PBEsol gives a single pseudomorphic atomic layer of Pd on Ru(0001) (remark: the added element's arrangement is assumed) a work function of 5.16 eV.
ωB97X-D3(BJ) predicts that gaseous WH2Cl4⁻ (doublet, anion of: tetrachlorodihydridotungsten) has a largest Cl-W-H angle of 139 degrees and a H-W-H angle of 59 degrees.
rev-vdW-DF2//r²SCAN+rVV10 predicts that the reaction N (adatom) + As (top layer) → N (top layer) + As (adatom) (an adatom's exchange into the top layer) on clean AlAs(110) (1.36 nm² cell) (remark: not checked against measurements; a lower path may exist) has an activation barrier of 0.22 eV and a reverse barrier of 1.38 eV.
r²SCAN+rVV10 predicts that the reaction MoOCl4 → MoOCl3* + Cl* (dissociative adsorption) on bare Ir(111) (1.02 nm² cell) (remark: the saddle covers only a later part of the step) has a zero-point correction to the activation barrier (from the start of the path) of -0.01 eV and a zero-point correction to the transition-state energy (relative to the separated reactants) of 0.01 eV.
HSE06 on r²SCAN geometries gives a Zn atom (bonded to 4 O; 3.62 Å from the defect) at interstitial H (charge -1; as a hydroxyl; nearest metals Ga at 2.4 Å, In at 2.5 Å, Zn at 2.6 Å, In at 2.7 Å and Zn at 2.7 Å) in a-InGaZnO₄ cooled at a rate of 270 × 10¹² K/s (remark: such values missed their lab check; a learned potential made the glass; it may ionize in a larger cell; metals trap two of the electrons, and in HSE06 such forms are almost never as stable as charge +1; includes a lasting rearrangement of the glass) a quadrupole coupling C_Q of ⁶⁷Zn of -24.9 MHz.
optB88-vdW//r²SCAN+rVV10 gives the reaction O-H* + HfCp(NMe2)3 → O-Hf(C5H5)(NMe2)2* + HNMe2 (HfCp(NMe2)3 = (cyclopentadienyl)tris(dimethylamido)hafnium) at a full inhibitor layer of acetic acid (bound by AcOH + OH* → C2H3O2* + H2O; 3.4 per nm²) on amorphous SiO2 with 4.1 OH per nm² (1.45 nm² cell) (remark: not checked against measurements; one patch of a glass that a learned potential made; the slab has a lower form) a reaction energy (from the separated reactants to the adsorbed products) of -0.45 eV and a reaction energy (from the separated reactants to the separated products) of -0.47 eV.
r2SCAN gives an added N atom (bonded to 1 N at 1.38 Å, 2 Ti at 1.99 to 2.04 Å and 1 Hf at 2.28 Å; 1.2 Å outside the electrode's outer plane) at interstitial N (1.2 Å outside the electrode's outer plane) in a stack of TiN(001)/amorphous HfO₂/TiN(001) with an excess of 5.2 O atoms nm⁻² (remark: one small model of the interface; the stack has a lower, rebuilt form; includes a wider rearrangement of the stack) a Bader charge of N (ground state) of -0.92 e.
r²SCAN+rVV10 predicts that the removal of one surface atom as GeF(g) on initially bare Si0.5Ge0.5(100), with buckled dimers (p(2×2)), after adsorbing 16.3 F per nm² (1.23 nm² cell) (remark: not checked against measurements; a rebuilt layer, which a real surface needn't reach; an upper bound; one random arrangement of the alloy) has a removal energy (at the easiest site found, with any ligands taken from the surface) of 3.36 eV.
r²SCAN+rVV10 gives an unsupported (010) nanosheet comprising 6 cationic layers of orthorhombic Pca21-ZrO₂ (polar axis c, with 2 NH3 taken up on each face per 27 Å² cell) (remark: not checked against measurements) a mean bond length of O bound to 4 cations (at the surface) of 2.20 Å, a mean Bader charge of O bound to 4 cations (at the surface) of -1.35 e, a mean bond length of OH bound to 2 cations (at the surface) of 2.18 Å and a mean Bader charge of OH bound to 2 cations (at the surface) of -0.73 e.
HSE06 predicts that Ag on Si's site in diamond cubic Si in Fd-3m (net spin 1 μB at charge 0 and 2 μB at charge -1) (remark: the spin is unsure; such energies were too low in their lab check) has a vertical emission energy if radiative (electron capture at charge 0) of 0.36 eV, a vertical photoionization energy (electron release from charge -1) of 0.56 eV, a vertical emission energy if radiative (hole capture at charge -1) of 0.58 eV and a vertical photoionization energy (hole release from charge 0) of 0.78 eV.
r2SCAN gives BaAg5 in P6/mmm (r2SCAN structure) a mean Fermi velocity of 7.81 ×10⁵ m/s.
PBE0-D3(BJ)//ωB97X-D3(BJ) predicts that the gas-phase dissociative ionization e⁻ + GaMe2(O2CH) → GaMe(O2CH)⁺ + CH3 + 2 e⁻ (remark: not checked against measurements) has a thermochemical threshold energy at 0 K of 9.93 eV.